Calculated properties

## Y₆Pd₁₃Ga₄ in Im3̄m
DFT-r2SCAN results
absorption of a small sphere in water (400 to 700 nm): 18 μm²/μm³
absorption of a small sphere in water (700 to 1350 nm): 5.8 μm²/μm³

## Y₁₂MgCu₆ in Im3̄
DFT-r2SCAN results
absorption of a small sphere in water (400 to 700 nm): 24 μm²/μm³
absorption of a small sphere in water (700 to 1350 nm): 6.0 μm²/μm³

## La₈Si₃Te₄S in R3̄m
r²SCAN+rVV10 results
absorption of a small sphere in water (400 to 700 nm): 13 μm²/μm³
absorption of a small sphere in water (700 to 1350 nm): 7.0 μm²/μm³

## HfRh₄Al₃ in R3̄m
DFT-r2SCAN results
absorption of a small sphere in water (400 to 700 nm): 15 μm²/μm³
absorption of a small sphere in water (700 to 1350 nm): 7.0 μm²/μm³

## Y₃IrPd₂In₃ in P6̄2m
DFT-r2SCAN results
absorption of a small sphere in water (400 to 700 nm): 18 μm²/μm³
absorption of a small sphere in water (700 to 1350 nm): 7.3 μm²/μm³

## C₁₀H₄AgN₂S₈ in Pnnm
r²SCAN+rVV10 results
absorption of a small sphere in water (400 to 700 nm): 2.6 μm²/μm³
absorption of a small sphere in water (700 to 1350 nm): 5.3 μm²/μm³

## Ag₂AuSn₂ in P1̄
DFT-r2SCAN results
absorption of a small sphere in water (400 to 700 nm): 15 μm²/μm³
absorption of a small sphere in water (700 to 1350 nm): 3.2 μm²/μm³

## La4C2N5 in C2/m
DFT-r2SCAN results
absorption of a small sphere in water (400 to 700 nm): 11 μm²/μm³
absorption of a small sphere in water (700 to 1350 nm): 8.6 μm²/μm³

## La₄NS₃ in Cmmm
DFT-r2SCAN results
absorption of a small sphere in water (400 to 700 nm): 24 μm²/μm³
absorption of a small sphere in water (700 to 1350 nm): 19 μm²/μm³

## BaCa₂Au₆ in Immm
DFT-r2SCAN results
absorption of a small sphere in water (400 to 700 nm): 22 μm²/μm³
absorption of a small sphere in water (700 to 1350 nm): 8.9 μm²/μm³

## Mo₂MnB₂ in Immm
DFT-r2SCAN results
absorption of a small sphere in water (400 to 700 nm): 12 μm²/μm³
absorption of a small sphere in water (700 to 1350 nm): 4.1 μm²/μm³

## ScHfAs₂ in R3̄m
DFT-r2SCAN results
absorption of a small sphere in water (400 to 700 nm): 13 μm²/μm³
absorption of a small sphere in water (700 to 1350 nm): 13 μm²/μm³

## TaFeRh₂ in P4/mmm
DFT-r2SCAN results
absorption of a small sphere in water (400 to 700 nm): 6.9 μm²/μm³
absorption of a small sphere in water (700 to 1350 nm): 3.2 μm²/μm³

## Li4AgCu3F12 in Im-3
r²SCAN+U results
absorption of a small sphere in water (400 to 700 nm): 4.6 μm²/μm³
absorption of a small sphere in water (700 to 1350 nm): 3.0 μm²/μm³

## ZrSbSe in Immm
DFT-r2SCAN results
absorption of a small sphere in water (400 to 700 nm): 11 μm²/μm³
absorption of a small sphere in water (700 to 1350 nm): 4.5 μm²/μm³

## Ca₂NiRhSn₄ in Amm2
DFT-r2SCAN results
absorption of a small sphere in water (400 to 700 nm): 16 μm²/μm³
absorption of a small sphere in water (700 to 1350 nm): 7.3 μm²/μm³